DFT results

Calculations on O hopping along Si⁴⁺-CH2(for O)-Si⁴⁺ in amorphous SiO2 with an oxygen vacancy (across 37: Si-O-Si 147°) with PET-MAD (a learned potential) yield an energy change in the hop of -0.172 eV and a migration barrier of 2.39 eV.
Calculations on S for Si in plane 1 (site 3, with 4 Ti and 3 Si as neighbours) at a contact of amorphous Ti0.50Si0.50 on Si, sample 26 with a tunnelling model on r2SCAN (VASP, relaxed) yield a log10 of the contact resistivity in Ω cm² of -9.29.
Calculations on Cu hopping along Si⁰-Si³⁺-S(for O) at a Si(111)/SiO2 interface, model E (entry 1: Si-Si 2.33 Å, Si-O-Si 114°) at -1.5% strain with PET-MAD (a learned potential) yield a formation energy relative to the atom in crystalline Si of -0.0428 eV and a migration barrier of 0.228 eV.
Calculations on a Σ13(510) grain boundary in copper with interstitial sulfur at site 1 and the host atoms at the roomy site and the compressed site removed with r2SCAN (CP2K, on a learned potential's structure) yield a specific resistance of 0.5162 fΩ m².